Calculated properties

HfO2 (Pca21), Al on Hf's site next to Ta on Hf's site by HSE06 => M<sub>tot</sub> (q = +2) 2 Bohr magnetons, M<sub>tot</sub> (q = +1) 1 Bohr magnetons, M<sub>tot</sub> (q = 0) 0 Bohr magnetons, M<sub>tot</sub> (q = -1) 1 Bohr magnetons, M<sub>tot</sub> (q = -2) 2 Bohr magnetons